DFT results

r²SCAN+rVV10 gives HfO$_2$-TiO$_2$-Al$_2$O$_3$-ZrO$_2$ glass (33.5 mol% TiO$_2$, 13 mol% ZrO$_2$ and 8.1 mol% Al$_2$O$_3$, balance HfO$_2$) (remark: a learned potential made the glass) a harmonic heat capacity at 500 K of 0.473 J g⁻¹ K⁻¹ and a harmonic heat capacity at 600 K of 0.491 J g⁻¹ K⁻¹.
r2SCAN predicts that non-crystalline Al$_9$Co$_{22}$Si$_8$Ta$_{61}$ (remark: a learned potential made the glass; some cells are partly ordered) has a harmonic heat capacity at 500 K of 0.190 J g⁻¹ K⁻¹ and a harmonic heat capacity at 600 K of 0.191 J g⁻¹ K⁻¹.
r²SCAN+rVV10 gives HfO$_2$-BaO-Al$_2$O$_3$ glass (34.8 mol% BaO and 8.7 mol% Al$_2$O$_3$, balance HfO$_2$) (remark: a learned potential made the glass) a harmonic heat capacity at 100 K of 0.144 J g⁻¹ K⁻¹, a harmonic heat capacity at 150 K of 0.201 J g⁻¹ K⁻¹, a harmonic heat capacity at 200 K of 0.245 J g⁻¹ K⁻¹, a harmonic heat capacity at 250 K of 0.277 J g⁻¹ K⁻¹, a harmonic heat capacity at 300 K of 0.301 J g⁻¹ K⁻¹ and a harmonic heat capacity at 400 K of 0.332 J g⁻¹ K⁻¹.
r²SCAN+rVV10 gives SiO$_2$-SrO-Al$_2$O$_3$-ZrO$_2$ glass (29.4 mol% SrO, 26 mol% ZrO$_2$ and 13 mol% Al$_2$O$_3$, balance SiO$_2$) (remark: a learned potential made the glass) a harmonic heat capacity at 500 K of 0.665 J g⁻¹ K⁻¹ and a harmonic heat capacity at 600 K of 0.694 J g⁻¹ K⁻¹.
r2SCAN predicts that non-crystalline Cu$_{71}$Zr$_{29}$ (remark: a learned potential made the glass) has a harmonic heat capacity at 100 K of 0.234 J g⁻¹ K⁻¹, a harmonic heat capacity at 150 K of 0.288 J g⁻¹ K⁻¹, a harmonic heat capacity at 200 K of 0.312 J g⁻¹ K⁻¹, a harmonic heat capacity at 250 K of 0.324 J g⁻¹ K⁻¹, a harmonic heat capacity at 300 K of 0.331 J g⁻¹ K⁻¹ and a harmonic heat capacity at 400 K of 0.339 J g⁻¹ K⁻¹.
r²SCAN+rVV10 gives amorphous As17Ge11Si10Se62 (remark: a learned potential made the glass) a harmonic heat capacity at 100 K of 0.219 J g⁻¹ K⁻¹, a harmonic heat capacity at 150 K of 0.267 J g⁻¹ K⁻¹, a harmonic heat capacity at 200 K of 0.294 J g⁻¹ K⁻¹, a harmonic heat capacity at 250 K of 0.309 J g⁻¹ K⁻¹, a harmonic heat capacity at 300 K of 0.319 J g⁻¹ K⁻¹ and a harmonic heat capacity at 400 K of 0.329 J g⁻¹ K⁻¹.
r²SCAN+rVV10 gives Hf$_{0.83}$Zr$_{0.17}$O$_2$ glass (remark: a learned potential made the glass) a harmonic heat capacity at 100 K of 0.121 J g⁻¹ K⁻¹, a harmonic heat capacity at 150 K of 0.181 J g⁻¹ K⁻¹, a harmonic heat capacity at 200 K of 0.228 J g⁻¹ K⁻¹, a harmonic heat capacity at 250 K of 0.264 J g⁻¹ K⁻¹, a harmonic heat capacity at 300 K of 0.290 J g⁻¹ K⁻¹ and a harmonic heat capacity at 400 K of 0.323 J g⁻¹ K⁻¹.
r²SCAN+rVV10 predicts that Ge$_{14}$Sn$_{15}$Te$_{71}$ glass (remark: a learned potential made the glass) has a harmonic heat capacity at 100 K of 0.175 J g⁻¹ K⁻¹, a harmonic heat capacity at 150 K of 0.193 J g⁻¹ K⁻¹, a harmonic heat capacity at 200 K of 0.200 J g⁻¹ K⁻¹, a harmonic heat capacity at 250 K of 0.203 J g⁻¹ K⁻¹, a harmonic heat capacity at 300 K of 0.205 J g⁻¹ K⁻¹ and a harmonic heat capacity at 400 K of 0.207 J g⁻¹ K⁻¹.
r²SCAN+rVV10 predicts that Zr$_{0.8}$Mg$_{0.12}$Sr$_{0.08}$O$_x$N$_y$ glass (N/(N+O) = 0.06) (remark: a learned potential made the glass) has a harmonic heat capacity at 500 K of 0.555 J g⁻¹ K⁻¹ and a harmonic heat capacity at 600 K of 0.573 J g⁻¹ K⁻¹.
r²SCAN+rVV10 gives Al$_{0.71}$La$_{0.15}$Ba$_{0.14}$O$_x$N$_y$ glass (N/(N+O) = 0.32) (remark: a learned potential made the glass) a harmonic heat capacity at 100 K of 0.190 J g⁻¹ K⁻¹, a harmonic heat capacity at 150 K of 0.292 J g⁻¹ K⁻¹, a harmonic heat capacity at 200 K of 0.377 J g⁻¹ K⁻¹, a harmonic heat capacity at 250 K of 0.445 J g⁻¹ K⁻¹, a harmonic heat capacity at 300 K of 0.498 J g⁻¹ K⁻¹ and a harmonic heat capacity at 400 K of 0.569 J g⁻¹ K⁻¹.
r2SCAN predicts that non-crystalline B$_{19}$Co$_{40}$Mn$_{41}$ (remark: a learned potential made the glass) has a harmonic heat capacity at 500 K of 0.490 J g⁻¹ K⁻¹ and a harmonic heat capacity at 600 K of 0.498 J g⁻¹ K⁻¹.
r²SCAN+rVV10 predicts that In$_2$O$_3$-MgO-WO$_3$ glass (33.3 mol% In$_2$O$_3$ and 26.7 mol% WO$_3$, balance MgO) (remark: a learned potential made the glass) has a harmonic heat capacity at 100 K of 0.172 J g⁻¹ K⁻¹, a harmonic heat capacity at 150 K of 0.253 J g⁻¹ K⁻¹, a harmonic heat capacity at 200 K of 0.315 J g⁻¹ K⁻¹, a harmonic heat capacity at 250 K of 0.361 J g⁻¹ K⁻¹, a harmonic heat capacity at 300 K of 0.394 J g⁻¹ K⁻¹ and a harmonic heat capacity at 400 K of 0.437 J g⁻¹ K⁻¹.
r²SCAN+rVV10 gives In$_{0.76}$Zn$_{0.24}$O$_{1.38}$ glass (remark: a learned potential made the glass) a harmonic heat capacity at 500 K of 0.435 J g⁻¹ K⁻¹ and a harmonic heat capacity at 600 K of 0.446 J g⁻¹ K⁻¹.
r²SCAN+rVV10 gives amorphous Si77B12Zr11 oxide (remark: a learned potential made the glass) a harmonic heat capacity at 100 K of 0.256 J g⁻¹ K⁻¹, a harmonic heat capacity at 150 K of 0.393 J g⁻¹ K⁻¹, a harmonic heat capacity at 200 K of 0.508 J g⁻¹ K⁻¹, a harmonic heat capacity at 250 K of 0.604 J g⁻¹ K⁻¹, a harmonic heat capacity at 300 K of 0.685 J g⁻¹ K⁻¹ and a harmonic heat capacity at 400 K of 0.810 J g⁻¹ K⁻¹.
r2SCAN predicts that non-crystalline Co$_{27}$Ni$_{54}$Zr$_{19}$ (remark: a learned potential made the glass) has a harmonic heat capacity at 100 K of 0.229 J g⁻¹ K⁻¹, a harmonic heat capacity at 150 K of 0.297 J g⁻¹ K⁻¹, a harmonic heat capacity at 200 K of 0.330 J g⁻¹ K⁻¹, a harmonic heat capacity at 250 K of 0.348 J g⁻¹ K⁻¹, a harmonic heat capacity at 300 K of 0.358 J g⁻¹ K⁻¹ and a harmonic heat capacity at 400 K of 0.369 J g⁻¹ K⁻¹.
r2SCAN predicts that amorphous Fe41Co28B19P12 (remark: a learned potential made the glass) has a harmonic heat capacity at 100 K of 0.232 J g⁻¹ K⁻¹, a harmonic heat capacity at 150 K of 0.335 J g⁻¹ K⁻¹, a harmonic heat capacity at 200 K of 0.400 J g⁻¹ K⁻¹, a harmonic heat capacity at 250 K of 0.441 J g⁻¹ K⁻¹, a harmonic heat capacity at 300 K of 0.469 J g⁻¹ K⁻¹ and a harmonic heat capacity at 400 K of 0.502 J g⁻¹ K⁻¹.